compound; symmetry; system; theory; remark; result
P at the Σ5 (001) twist boundary in face-centred cubic Rh; -; solute concentration at the boundary of 1 atom/0.72 nm²; r2SCAN; only its sign was checked against measurements; "Rice-Wang change in cleavage work per impurity atom (negative when embrittling), impurity at its minimum-energy site on either cleaved surface -1.44 eV; ΔW_sep per unit area with the solute on its preferred fracture surface, at the most stable site -0.32 J m-2"
A15 triniobium aluminide; Pm-3n, no. 223; r2SCAN-optimized geometry; r2SCAN + spin-orbit coupling; the lattice has imaginary phonons at 295 K in one or more functionals; "specific Sharvin conductance, (001) plane 0.883 ×10¹⁵ S/m²; specific Sharvin conductance, (110) plane 0.937 ×10¹⁵ S/m²; specific Sharvin conductance, (111) plane 0.950 ×10¹⁵ S/m²"
Pca2₁ Hf0.5Zr0.5O2 with Sc on 6.25% and Ta on 6.25% of the cation sites; -; mechanically free, single SQS configuration Hf14Zr14Sc2Ta2O64, uniform polarization flip, spacer layers turn polar and polar layers turn into spacers; HSE06 on r2SCAN+rVV10 geometries; "not checked against measurements; may be too low, as this method's own top may lie elsewhere; another path to the same state is lower"; transition-state energy for polarization switching, relative to the initial polar state 42.1 meV per formula unit
gas-phase reaction HfCl4 + cyclo[CH2SiH2CH2SiH2] → Hf(CH2SiH2CH2SiH2Cl)Cl3; -; "second reactant: a molecular model of a carbosilane ring of two Si; surface modeled: a low-k organosilicate"; CCSD(T)//ωB97X-D3(BJ); "not checked against measurements; the new group bends back onto the metal, which a surface may not allow; the bond is only partly broken in the product"; heat of reaction ΔH at 298 K -23.7 kJ mol⁻¹
wurtzite AlN containing 50 at.% gallium relative to total cations; -; zero stress, one Al24Ga24N48 special quasirandom structure (SQS); HSE06; the same calculation in r2SCAN+rVV10 missed its lab check; electromechanical coupling coefficient k_t² 3.3 %
copper; Fm-3m, no. 225; substrate-free layer, 0.54 nm thick, parallel to the (100) plane, 3 monolayers, 300 K, transport along [011]; r2SCAN; not checked against measurements; "ballistic Landauer conductance per unit width at μ − E_F = -0.2 eV 8.84 G₀/nm; ballistic Landauer conductance per unit width at μ − E_F = -0.1 eV 8.91 G₀/nm; ballistic Landauer conductance per unit width at μ − E_F = +0.1 eV 9.02 G₀/nm; ballistic Landauer conductance per unit width at μ − E_F = +0.2 eV 9.06 G₀/nm"
gas-phase dissociative ionization e⁻ + Zn(OEt) → Zn⁺ + OEt + 2 e⁻; -; -; B2GP-PLYP-D3(BJ)//ωB97X-D3(BJ); "not checked against measurements; a structure keeps a stray imaginary mode"; minimum energy thermochemically required for the reaction at 0 K 10.49 eV
gas-phase dissociative electron attachment e⁻ + Al(iPr)Cl2 → AlCl2 + iPr⁻; -; -; ωB97M-V//ωB97X-D3(BJ); not checked against measurements; minimum energy thermochemically required for the reaction at 0 K 3.49 eV